DFT results

PBE0-D3(BJ)//ωB97X-D3(BJ) gives the gas-phase dissociative electron attachment e⁻ + BMe(OiPr) → B(OiPr) + CH3⁻ (remark: not checked against measurements) a thermodynamic energy threshold E_thr at 0 K of 2.68 eV.
rev-vdW-DF2 on r2SCAN+rVV10 geometries predicts that single K atom on a freestanding h-BN monolayer with a tetravacancy made by removing one boron atom and its three nearest neighbours (remark: the same calculation in r2SCAN+rVV10 missed its lab check) has an E_bind at the most favourable binding site, free-atom reference, positive when bound of 0.72 eV, a ΔETS for atom permeation, referenced to the gas-phase atom of 1.93 eV, an energy change from an adatom on the pristine sheet to the most stable site of -0.50 eV and a transition-state energy for passing through the sheet, relative to an adatom on the pristine sheet of 2.15 eV.
HSE06 on r2SCAN geometries gives interstitial H (charge 0; as H on metal; nearest metals Zn at 1.7 Å, Zn at 1.7 Å, Ga at 2.7 Å, Zn at 3.1 Å and In at 3.2 Å) in amorphous In-Ga-Zn-O (In:Ga:Zn = 1:1:2) (remark: not checked against measurements; a learned potential made the glass; the structure isn't a minimum in HSE06; this form is never the stable one in HSE06) an In, Ga and H hyperfine-induced ESR width (SD of the full spectrum about its centre) of 13.8 mT, an overall ESR hyperfine broadening from In, Ga and H nuclei (standard deviation σ, single dominant nucleus excluded) of 6.7 mT and a normalized participation ratio of the spin density (~160-atom cell) of 0.046.
ωB97M-V//ωB97X-D3(BJ) predicts that gas-phase bond cleavage in SeF₄⁻ yielding SeF₃ + F⁻ (remark: not checked against measurements) has a dissociation energy at 0 K of 2.79 eV.
RPBE//rev-vdW-DF2 gives MeCp-covered Rh(111) (1.57 nm² surface supercell) (remark: not checked against measurements; a forced packing, past saturation) a mean reaction energy per adsorbate for forming the adlayer from CH₄(g) and H₂(g), at 4.5 nm⁻² of 8.13 eV.
r2SCAN+rVV10 predicts that one Sn atom on a free-standing trigonal-prismatic (1H) WSe₂ monolayer missing one Se atom from its upper face (adsorption minimum, atom coming from beneath the sheet) (remark: this method missed its lab check) has a z coordinate relative to the sheet's mid-plane of -4.40 Å.
PBE0-D3(BJ)//ωB97X-D3(BJ) predicts that the gas-phase dissociative electron attachment e⁻ + Ta(iPr)F4 → TaF4 + iPr⁻ (remark: not checked against measurements) has a thermodynamic energy threshold E_thr at 0 K of 3.03 eV.
harmonic transition-state theory on RPBE//rev-vdW-DF2 gives the reaction Al(CH3CH(CH2)CH3)3I* → Al(CH3CH(CH2)CH3)3* + I* on Al/Sc-terminated Al3Sc(111) a log10 of the reverse rate constant in s⁻¹ at 300 °C, per site at unit coverages of 10.5.